compound; case; method; remark; highest harmonic eigenfrequency of the guest with the glass immobilised [cm^-1]; rigid-host harmonic frequency ω of guest mode 2 (in descending order of frequency) [cm^-1]; 3rd highest harmonic normal-mode frequency of the gas species with the glass network fixed [cm^-1]
amorphous-phase La₂Si₂O₇; one Ne atom, static structure, most stable location in one simulation box, center-to-nearest-atom distance in undisturbed glass: 2.68 Å, shortest contact: Ne···O 2.73 Å; r2SCAN+rVV10; a learned potential made the glass; 150; 110; 50